Simulation summary

| crystal | space group | case | theory | remark | result |
|---|---|---|---|---|---|
| Y2CoGa8 | P4/mmm | r²SCAN geometry | HSE06 hybrid DFT | - | Fermi velocity averaged over the Fermi surface 8.68 ×10⁵ m/s |
| gas-phase dissociative ionization e⁻ + BCl3(NCMe) → BCl2(NCMe) + Cl⁺ + 2 e⁻ | - | NCMe: acetonitrile | B2GP-PLYP-D3(BJ)//ωB97X-D3(BJ) | not checked against measurements | thermochemical threshold at 0 K 16.54 eV |
| the gas-phase dissociative electron attachment e⁻ + Ni(OH) → Ni⁻ + OH | - | - | B2GP-PLYP-D3(BJ)//ωB97X-D3(BJ) | not checked against measurements; the double hybrid and the other functionals disagree; spin-contaminated; an electronic state is unsure | thermochemical threshold at 0 K 1.55 eV |
| NH2/NH-terminated β-Si3N4(0001) (6.0 NH2 nm⁻², 6.0 NH nm⁻²) | - | band of the twist of NH2 bonded to Hf and Si (mixed with the wag of NH2 bonded to Hf and Si; 2 modes per cell) at the reacting site before the step N-HfCl3* + NH3 → N-HfCl2(NH2)* + HCl (earlier: HfCl4 binds at N-H and loses Cl as HCl), 1.5 nm² surface cell | r2SCAN+rVV10 | such values missed their lab check in r2SCAN+rVV10 | position of the band's lowest-lying mode in the harmonic approximation 964 cm-1; ν̃_harm of the band's highest-wavenumber component 978 cm-1 |
| bare Mo(110) | - | reaction Hf(NMe2)4 → C8H23HfN4* + H* (by C-H scission; Hf(NMe2)4 = tetrakis(dimethylamido)hafnium) at a full inhibitor layer of (dimethylamino)trimethylsilane (bound by SiMe3(NMe2) → SiC5H14N* + ½ H2; 2.0 per nm²), less one molecule per cell,, 1.54 nm² cell, gas at 10 Pa | transition-state theory on rev-vdW-DF2//r2SCAN+rVV10 | not checked against measurements; its electronic state is in doubt; with estimated vibrations | Arrhenius activation energy at 250 °C, relative to the adsorbed state 0.29 eV; log10(k/s⁻¹) from the adsorbed state at 250 °C 10.3; log10(k_−1/s⁻¹) for the reverse step at 250 °C 6.6; log10 of the fraction of impinging molecules that react at 250 °C 0.0 |
| clean (0001) facet of Ru | - | reaction Ru(acac)2(CO)2 → Ru(acac)2(CO)* + CO* (Ru(acac)2(CO)2 = bis(acetylacetonato)dicarbonylruthenium), surface cell area 1.57 nm² | rev-vdW-DF2//r2SCAN+rVV10 | not checked against measurements | ΔE_rxn (separated reactants → adsorbed products, surface annealed) -3.45 eV |
| B/P co-doped amorphous silica (3 B and 2 P per 14 Si, Si28B6P4O75 supercell) | - | one Kr atom, at the minimum-energy site of one simulation cell, centre 2.98 Å from the closest atom of the guest-free glass, closest contact Kr···O = 3.12 Å | r2SCAN+rVV10 | not checked against measurements; the glass is a bond-switching model | insertion energy (from the gas phase, negative when bound) -0.23 eV; ZPE correction to E_sol 0.01 eV |
| balanced reaction 4 IrCl(CO)3 + 14 SiH3Cl → Ir4Si5 + 9 SiCl2 + 12 CO + 21 H2 (solid Ir4Si5, all other species gaseous) | - | - | CCSD(T) with measured sublimation enthalpies and rev-vdW-DF2's formation energy of the solid | - | ΔH_298K for the reaction 8.15 eV |
| gas-phase dissociative electron attachment e⁻ + Sc(SiMe3)Cl2 → Sc(SiMe3)Cl + Cl⁻ | - | - | PBE0-D3(BJ)//ωB97X-D3(BJ) | not checked against measurements | thermochemical threshold at 0 K 1.67 eV |
| B-Ta2O5 | C2/c | Ir on Ta's site, with the pure elements as reservoirs | rev-vdW-DF2 with HSE06 band edges | not checked against measurements | defect formation energy with EF halfway between the VBM and CBM 8.68 eV; ground-state defect charge for EF − EV = Eg/2 -1 e |
| amorphous InGaZnO4 generated with a cooling rate of 270 K/ps | - | Ga atom (bonded to 4 O; 3.74 Å from the defect) at an O vacancy holding two H (charge 0; as two H on metals; the missing O was bonded to 2 In and 2 Ga; nearest metals Ga at 1.8 Å, In at 2.1 Å, Ga at 2.4 Å, In at 2.5 Å and In at 3.6 Å) | LAK on r2SCAN geometries | such values missed their lab check; a learned potential made the glass | nuclear quadrupole coupling constant C_Q of ⁷¹Ga 13.0 MHz |
| Si | Fd-3m | ordered alloy with As on 1 of 32 Si sites, neutral Si31As cell of symmetry I-43m, in shear on (111) along [11-2], other stresses relaxed | r2SCAN meta-GGA | - | minimum Si–Si distance at maximum stress among atoms that are neighbors in the unstrained crystal 2.33 angstrom; length of the longest original Si–Si bond at the stress maximum 2.43 angstrom; min. Si-As distance at max. stress (neighbors defined at zero strain) 2.4 angstrom; max. Si-As interatomic distance at max. stress (zero-strain neighbor list) 2.51 angstrom |
| clean AlN(10-10) | - | band of the N-N stretch of NH bonded to Al and N (mixed with the skeletal bend at Al bonded to four N; one mode per cell) at the reacting site after the step N2H4(g) → N2H3* + H* (at two bonded surface atoms (bare Al and bare N)), 1.2 nm² surface cell | rev-vdW-DF2 | not checked against measurements; the product may have lower forms | IR intensity per cell with the field normal to the surface 16 km/mol |
| sinoite (disilicon dinitride oxide) | - | complex of a N-on-O antisite and the H interstitial, charge +1, spin 1/2, about Cs symmetry, nucleus: H with 1 N at 1.03 Å, part of the defect, 1.03 Å from the atom with the most spin | PBEsol on HSE06 geometries | - | A_iso(¹H) -21.8 MHz; axial component b of the ¹H hyperfine tensor (with A∥ = a + 2b) 13.4 MHz; atomic spin population (Voronoi partitioning) 0.020 electrons |
| interstitial O in amorphous In-Ga oxide (In:Ga = 3:1) | - | at a site where it rests at charge 0 as a peroxide ion, with O bonded to Ga at 1.90 Å, In at 2.24 Å, In at 2.45 Å, and O bonded to In at 2.18 Å, In at 2.28 Å, Fermi level at the conduction band minimum, against ½O2 | HSE06 hybrid DFT | a learned potential made the glass; not checked against measurements, and a related check on crystals missed; a single hole may be bound too weakly; one site in one model | defect formation energy, q = -1 0.96 eV |
| bare bixbyite In2O3(111) | - | surface In atom (bonded to 5 O, and to O of the adsorbate; 1.2 Å below the adsorbate-free surface's top heavy atom; one of 2 alike) beside reacted acetic acid (split into C2H3O2 (on In) and H (on O)), coverage 0.56 per nm² | r2SCAN+rVV10 | other products may be lower | shortest In-O bond distance 2.13 angstrom; largest bonded In–O distance 2.25 angstrom; length of the In-O bond to the adsorbed species 2.21 angstrom |